DFT results

Compound & Symmetry & System & Theory & Result \\
\hline
intermetallic Y$_{2}$CoIr$_{3}$ & R-3m & - & r²SCAN & yttrium 4d occupation number per atom 2.2; occupied Y 4d band center relative to the Fermi level -2.90 eV; cobalt 3d occupation number per atom 7.6; occupied Co 3d band center relative to the Fermi level -2.63 eV; iridium 5d occupation number per atom 8.0; occupied Ir 5d band center relative to the Fermi level -3.01 eV \\
iridium niobium telluride IrNb$_{3}$Te$_{6}$ & P6$_{3}$22 & - & r²SCAN & DOS at E$_{F}$ with SOC 0.51 per eV per atom \\
Cu$_{4}$La$_{4}$O$_{4}$SeS$_{3}$ & P4mm & - & r²SCAN & density of states effective mass for electrons 0.83 m_e; effective density of states at the conduction band edge at 300 K 1.9e+19 per cm³; energy offset of the second conduction band from the first 0.30 eV; valence-band hole effective mass 1.1 m_e; hole density-of-states effective mass 2.4 m_e; N$_{v}$ at 300 K 9.1e+19 per cm³ \\
rhodium gold silicide Rh$_{2}$AuSi & P4/mmm & - & r²SCAN & optical absorption per unit volume of a small spherical particle in water between 400 and 700 nm 16 μm²/μm³; optical absorption per unit volume of a small spherical particle in water between 700 and 1350 nm 5.4 μm²/μm³ \\
intermetallic LaYRuPd & F-43m & - & r²SCAN & absorptive part of the interband relative permittivity at 0.5 eV 71; absorptive part of the interband relative permittivity at 0.75 eV 52; absorptive part of the interband relative permittivity at 1 eV 48; absorptive part of the interband relative permittivity at 1.25 eV 31; absorptive part of the interband relative permittivity at 1.5 eV 25; absorptive part of the interband relative permittivity at 2 eV 17 \\
potassium uranium neptunium oxide K$_{4}$U$_{3}$NpO$_{12}$ & Im-3m & - & r2SCAN+U & energy above the convex hull 11 meV per atom; mass per unit volume 6.78 g cm⁻³ \\
CuAg$_{2}$Cl$_{2}$F & Cmc2$_{1}$ & - & r2SCAN+rVV10 & density of states effective mass for electrons 0.83 m_e; effective density of states at the conduction band edge at 300 K 1.9e+19 per cm³; energy offset of the second conduction band from the first 2.33 eV; valence-band hole effective mass 8.7 m_e; hole density-of-states effective mass 14 m_e; N$_{v}$ at 300 K 1.3e+21 per cm³ \\
RhIr6Pt & P4/mmm & 193Ir Mössbauer spectrum & r²SCAN & average isomer shift relative to Ir metal -0.01 mm/s \\
Pu5Ga3 & I4/mcm & - & r²SCAN & total magnetic moment per atom 3.49 μB per atom \\
Nb2WSeS5 & Cm & - & HSE & calculated band gap 0.00 eV \\
intermetallic Y$_{2}$Rh$_{2}$Al$_{3}$ & C2/m & - & r²SCAN & 4d-projected local density of states at the Fermi level per eV per yttrium atom 0.59; 4d-projected local density of states at the Fermi level per eV per rhodium atom 0.30; 3p-projected local density of states at the Fermi level per eV per aluminum atom 0.36 \\
CoFe$_{3}$Sb$_{2}$P$_{6}$O$_{24}$ & R3 & - & r2SCAN+U & magnitude of the Co spin magnetic moment with spin-orbit coupling 2.96 μ_B; spin contribution to the total magnetic moment with SOC 1.00 μB per formula unit \\
intermetallic RuIr$_{2}$Ga$_{4}$ & I4/mmm & - & r²SCAN & gallium 4p occupation number per atom 2.0; occupied Ga 4p band center relative to the Fermi level -4.82 eV \\
scandium titanium oxide ScTiO & P4/nmm & - & r²SCAN & R(450 nm) 32 %; R(550 nm) 40 %; R(633 nm) 50 %; R(650 nm) 51 % \\
intermetallic HfTiZn$_{4}$ & F-43m & - & r²SCAN & 5d-projected local density of states at the Fermi level per eV per hafnium atom 0.52; 3d-projected local density of states at the Fermi level per eV per titanium atom 0.95; 3d-projected local density of states at the Fermi level per eV per zinc atom 0.012 \\
Hf6Ga2B & P-62m & - & r²SCAN & absolute value of the nuclear quadrupole coupling constant of boron 1.12 MHz; position of the highest-frequency peak in the boron NQR spectrum 0.559 MHz \\